Crystal, Space group, Case, Functional, Remark, Result
4H-SiC, -, "aluminum–boron defect pair (AlSi–BC), 4H polytype, charge +1, spin 1/2, on the hexagonal site of Si and the quasi-cubic site of C, about Cs symmetry, nucleus: C with 4 Si at 1.87 to 1.90 Å, 3.13 Å from the atom with the most spin, mean of 2 alike", r2SCAN on HSE06 geometries, this charge is never the stable one; probably depends on the cell's size; a mean over unlike nuclei or directions; in a test radical the isotropic part was over 25% off the all-electron value, A_iso(¹³C) 8.59 MHz; b(¹³C) (where A∥ = a + 2b) 6.09 MHz
C, Fd-3m, "S on C's site, charge -1, spin 1/2, about C2v symmetry, nucleus: C with 4 C at 1.52 to 1.55 Å, 3.75 Å from the atom with the most spin, mean of 4 alike", DD-PBE0 on HSE06 geometries, probably depends on the cell's size, A_iso(¹³C) 26.0 MHz; b(¹³C) (where A∥ = a + 2b) 1.01 MHz; net spin within the atom's Voronoi cell 0.012 electrons
α-Al2O3, R-3c, "C on Al's site next to C on Al's site, charge +3, spin 1/2, about C1 symmetry, nucleus: C with 3 O at 1.27 to 1.31 Å, part of the defect, 4.17 Å from the atom with the most spin", hybrid DFT (HSE06), -, A_iso(¹³C) -0.04 MHz; b(¹³C) (where A∥ = a + 2b) 0.23 MHz; net spin within the atom's Voronoi cell 0.000 electrons